DFT results

Zr4ZnInC2 (P-6m2), Au-for-Zn substitution, on 1 of 4 sublattice sites by r²SCAN+SOC → density of states N(E) averaged over approximately EF ± 0.4 eV 0.519 states/eV per atom
Mg5Ni (P-62m), neutral Mg vacancy (next to 10 Mg and 2 Ni), 36 atoms per supercell by SCAN → density of states N(E) averaged over approximately EF ± 0.4 eV 0.448 states/eV per atom
Nb4AuZnC2 (P-6m2), neutral C self-interstitial, 32 atoms per supercell by MS-B86bl → density of states N(E) averaged over approximately EF ± 0.4 eV 0.419 states/eV per atom
4Hb-TaSe2, Cu-for-Ta substitution (site 2 of 2), on 1 of 12 sublattice sites by r²SCAN → density of states N(E) averaged over approximately EF ± 0.4 eV 0.542 states/eV per atom
RhSn2 (I4/mcm), Li-for-Sn substitution, on 1 of 16 sublattice sites by SG4 → density of states N(E) averaged over approximately EF ± 0.4 eV 0.427 states/eV per atom
NiAu3 (P4/mmm) by GGA-PBEsol (remark: doubtful: the average over energy may be far from the value at the Fermi level itself, and can even change the other way) → density of states N(E) averaged over approximately EF ± 0.4 eV 0.921 states/eV per atom
SrAgIn (P31m) by r²SCAN-L → density of states N(E) averaged over approximately EF ± 0.4 eV 0.588 states/eV per atom
Mg4In3Ga2 (C2/m), neutral In vacancy (next to 3 Ga, 2 In and 7 Mg), 36-atom cell by r²SCAN+SOC → density of states N(E) averaged over approximately EF ± 0.4 eV 0.369 states/eV per atom
B20 PtAl (P213), Ag-for-Pt substitution, on 1 of 16 sublattice sites by r²SCAN+SOC → density of states N(E) averaged over approximately EF ± 0.4 eV 0.115 states/eV per atom
Ag3Al5 (P4mm), Ge substituting for Al (site 5 of 5), 1 in 20 by GGA-PBEsol → density of states N(E) averaged over approximately EF ± 0.4 eV 0.337 states/eV per atom
Ca2Ir4ZnSi3 (P-4m2), Al substituting for Si (4-fold site), 1 in 9 by GGA-PBEsol → density of states N(E) averaged over approximately EF ± 0.4 eV 0.331 states/eV per atom
Mg2WPd9 (P4/mmm), neutral Mg vacancy, 48 atoms per supercell by GGA-PBEsol → density of states N(E) averaged over approximately EF ± 0.4 eV 0.753 states/eV per atom
CaCu4In (F-43m), Sr-for-Ca substitution, on 1 of 4 sublattice sites by rVV10 → density of states N(E) averaged over approximately EF ± 0.4 eV 0.423 states/eV per atom
NbMo2C3 (P-62c) by GGA-PBEsol → density of states N(E) averaged over approximately EF ± 0.4 eV 0.450 states/eV per atom, isotropic shear modulus μ (Hill approximation) 202.7 GPa, Young's modulus (Voigt–Reuss–Hill average) 507.8 GPa, highest zone-center phonon frequency of the computed cell 721.8 1/cm, E_mix (ref. MoC and NbC, both P-6m2) 3.602 meV/atom, Poisson's ratio (Voigt–Reuss–Hill average) 0.252
Ag9Cu (Pmmm), neutral B interstitial, 40-atom cell by N12 → density of states N(E) averaged over approximately EF ± 0.4 eV 0.270 states/eV per atom
Ca2Au3Zn4Al (C222), Ag-for-Zn substitution (site 1 of 3), on 1 of 12 sublattice sites by r²SCAN → density of states N(E) averaged over approximately EF ± 0.4 eV 0.380 states/eV per atom
MgMnAu2 (P4/mmm), Zn substituting for Mg, 1 in 8 by r²SCAN → density of states N(E) averaged over approximately EF ± 0.4 eV 0.339 states/eV per atom, spin polarization ratio near the Fermi energy -20.51 %, total spin magnetic moment of the cell 35.28 Bohr magnetons, maximum atom-resolved spin moment 4.312 Bohr magnetons
GdOs2Si2 (I4/mmm) by r²SCAN → density of states N(E) averaged over approximately EF ± 0.4 eV 0.536 states/eV per atom, spin polarization ratio near the Fermi energy -5.02 %, maximum atom-resolved spin moment 6.819 Bohr magnetons
FeIr7 (I4/mmm) by GGA-PBEsol → density of states N(E) averaged over approximately EF ± 0.4 eV 0.956 states/eV per atom, maximum atom-resolved spin moment 2.657 Bohr magnetons
CuMoO4-III (P-1), W-for-Cu substitution, on 1 of 4 sublattice sites by DFT-LDA (remark: not the ground state) → density of states N(E) averaged over approximately EF ± 0.4 eV 0.287 states/eV per atom, total spin magnetic moment of the cell 0.000 Bohr magnetons, maximum atom-resolved spin moment 0.000 Bohr magnetons
Ta2Ti3WMo10 (Pmmm) by HISS → density of states N(E) averaged over approximately EF ± 0.4 eV 0.723 states/eV per atom
PdCu2In (P4/mmm), neutral Pd on the In site, 32 atoms per supercell by GGA-PBEsol → density of states N(E) averaged over approximately EF ± 0.4 eV 0.338 states/eV per atom
Sn3InGe11C3 (P1), dopants close together by r²SCAN → density of states N(E) averaged over approximately EF ± 0.4 eV 0.212 states/eV per atom
Mg14CuAl (P-6m2), neutral Mg vacancy (next to 2 Cu and 10 Mg), 48 atoms per supercell by DFT-LDA → density of states N(E) averaged over approximately EF ± 0.4 eV 0.320 states/eV per atom
Ba2Al3 (P-1), neutral Al vacancy (site 1 of 2), 30 atoms per supercell by HSE12s → density of states N(E) averaged over approximately EF ± 0.4 eV 0.524 states/eV per atom
TiS (P-6m2) by GFN1-xTB (tight binding) → density of states N(E) averaged over approximately EF ± 0.4 eV 2.729 states/eV per atom
Ga2Al2AsSb3 (P3m1), neutral Ga-on-Al antisite (site 2 of 2), 32-atom cell by optPBE-vdW → density of states N(E) averaged over approximately EF ± 0.4 eV 0.049 states/eV per atom
ScAl2Si (I-4m2) by HSE12 → density of states N(E) averaged over approximately EF ± 0.4 eV 0.269 states/eV per atom
NiAs-type PdTe, neutral Te on the Pd site, 32 atoms per supercell by r²SCAN → density of states N(E) averaged over approximately EF ± 0.4 eV 0.510 states/eV per atom
Y2CuO4 (Cmce), Zr substituting for Y, 1 in 8 by r²SCAN → density of states N(E) averaged over approximately EF ± 0.4 eV 0.123 states/eV per atom
Co3Cu4Ni (Pm) by GGA-PBEsol → density of states N(E) averaged over approximately EF ± 0.4 eV 0.987 states/eV per atom, spin polarization ratio near the Fermi energy -63.04 %, maximum atom-resolved spin moment 1.675 Bohr magnetons, E_mix (ref. Co3Ni5 and Co3Cu5, both P2/m) 16.68 meV/atom
Ta5Nb3Mn4In4 (I4mm) by DFT-LDA → density of states N(E) averaged over approximately EF ± 0.4 eV 0.756 states/eV per atom